mBEEF run on (001)-oriented intermetallic RuRh₄ surface (I4/m), t_film = 5.7 Å (remark: doubtful: it includes the strain energy of another functional's geometry) finished: surface energy = 2.63 J/m^2
PET-OMat-S (machine-learned potential) run on (010)-oriented intermetallic AuNi₃Sn₃ surface (Cm), t_film = 4.0 Å finished: surface energy = 0.98 J/m^2
DFT (r2SCAN) run on (010)-oriented intermetallic Ru₂Co₃Ni₂ surface (Cm), t_film = 7.1 Å (remark: doubtful) finished: surface energy = 2.53 J/m^2
MACE-MPA-0+D3(BJ) (machine-learned potential) run on (010)-oriented Na₂HOBr surface (P2₁/m), t_film = 7.4 Å finished: surface energy = 0.51 J/m^2
DFT (PBEsol) run on hafnium zirconium titanium nitride HfZr₂TiN₄ (P4mm), (110) surface plane, t_film = 11.2 Å finished: surface energy = 1.54 J/m^2
hybrid DFT (HSE06) run on Y2Rh2Zn (Immm), (100) surface, 10.2 Å film (remark: doubtful: it includes the strain energy of another functional's geometry) finished: surface energy = 1.40 J/m^2
PET-OMAD-S (machine-learned potential) run on (110)-oriented intermetallic Ru₄RhPt₃ surface (P4mm), t_film = 5.7 Å finished: surface energy = 2.79 J/m^2
DFT (r2SCAN) run on (001)-oriented intermetallic MoFe₄ surface (I4/mmm), t_film = 14.5 Å finished: surface energy = 2.50 J/m^2
vdW-DF3-opt1 run on strontium magnesium zinc fluoride SrMgZn₂F₈ (Cmmm), (010) surface plane, t_film = 7.0 Å (remark: doubtful: it includes the strain energy of another functional's geometry) finished: surface energy = 0.52 J/m^2
DFT (r2SCAN) run on calcium oxide CaO₂ (Pna2₁), (010) surface plane, t_film = 7.2 Å finished: surface energy = 1.35 J/m^2
HISS run on (100)-oriented TaSiP surface (P4/nmm), t_film = 10.2 Å (remark: doubtful: it includes the strain energy of another functional's geometry) finished: surface energy = 2.30 J/m^2
hybrid DFT (HSE06) run on calcium niobium bismuth oxide CaNbBi₂O₈ (Cmmm), (010) surface plane, t_film = 10.7 Å (remark: doubtful: it includes the strain energy of another functional's geometry) finished: surface energy = 0.49 J/m^2